* Mg [P63/mmc]: r²SCAN width of the hyperbolic region 0.00 eV, absorptive part ε2 of the interband dielectric function averaged from 800 to 2500 nm 76
* As2Ca4Se [Fd-3m]: HSE computed E_gap 1.72 eV
* Nb2NiRh3 [Cmmm]: r²SCAN stiffness matrix element C44 78.4 GPa, stiffness matrix element C55 94.0 GPa, stiffness matrix element C66 128 GPa
* Fe3Ir2Ni3 [Immm]: r²SCAN Fe 3d PDOS at EF (states/eV/Fe atom) 0.72, Ni 3d PDOS at EF (states/eV/Ni atom) 0.67, Ir 5d PDOS at EF (states/eV/Ir atom) 1.13
* AuPtZn4 [C2/m]: r²SCAN imaginary part of the dielectric constant due to interband transitions at 0.5 eV 60, imaginary part of the dielectric constant due to interband transitions at 0.75 eV 35, imaginary part of the dielectric constant due to interband transitions at 1 eV 24, imaginary part of the dielectric constant due to interband transitions at 1.25 eV 24, imaginary part of the dielectric constant due to interband transitions at 1.5 eV 16, imaginary part of the dielectric constant due to interband transitions at 2 eV 10
* beta-quartz GeO2 [P6222]: r²SCAN energy separation ΔE to the next valence band 0.00 eV
* Ba2PuO3N [Immm]: r²SCAN energy above hull (E_hull) 12 meV per atom, cohesive energy per atom 5.56 eV atom⁻¹, D_calc 7.62 g/cc, energy of formation including the spin-orbit interaction -2.664 eV atom⁻¹
* O6PdSr2Y [P21/c]: r²SCAN stiffness matrix element C44 59.7 GPa, stiffness matrix element C55 52.0 GPa, stiffness matrix element C66 75.1 GPa, stiffness matrix element C15 -4.3 GPa, stiffness matrix element C25 1.1 GPa, stiffness matrix element C35 1.4 GPa
* Dy3Na4S8Sm [R-3m]: r²SCAN conduction-band effective mass parallel to the ab plane 0.53 mₑ, electron effective mass along the c axis 0.76 mₑ
* Ni5PdSe12 [C2/m]: HSE computed E_gap 0.00 eV
* BrI2Rh [C2/m]: r2SCAN+rVV10 conduction-band effective mass 1.00 mₑ
* Ti2BrCl3 [Pmn21]: r2SCAN+U+rVV10 shifted to the HSE06 gap zero-frequency electronic refractive index 1.91, high-frequency relative permittivity 3.65, n at 589 nm 1.98, birefringence in the long-wavelength limit 0.134, birefringence (λ = 589 nm) 0.209, V-number 11
* Ag2Mo2O11Se2 [C2/c]: r²SCAN mean atoms-in-molecules (AIM) basin volume for Ag 18.3 Å3, mean atoms-in-molecules (AIM) basin volume for Mo 9.1 Å3, mean atoms-in-molecules (AIM) basin volume for Se 14.4 Å3, mean atoms-in-molecules (AIM) basin volume for O 13.5 Å3
* AlBS3 [Cmc21]: r2SCAN+rVV10 mean atoms-in-molecules (AIM) basin volume for Al 4.3 Å3, mean atoms-in-molecules (AIM) basin volume for B 4.3 Å3, mean atoms-in-molecules (AIM) basin volume for S 24.9 Å3
* SrCa2Al9 [R-3m]: r²SCAN stiffness matrix element C11 108 GPa, stiffness matrix element C12 35.7 GPa, stiffness matrix element C13 36.4 GPa, stiffness matrix element C33 125 GPa, stiffness matrix element C44 34.4 GPa, stiffness matrix element C14 -7.0 GPa
* scheelite-type CrO4Y: r2SCAN+U shifted to the HSE06 gap computed onset energy in excess of the band gap Eg 0.42 eV, direct absorption onset at α = 10 μm⁻¹ 4.10 eV, α at 589 nm (direct transitions only) 0.00 per μm, limiting efficiency of a 0.5-micrometre-thick solar cell based on the direct absorption spectrum 6.2 %